DFT results

Crystal; Method; Bulk modulus B [GPa]
2H-SiGe; PBE; 74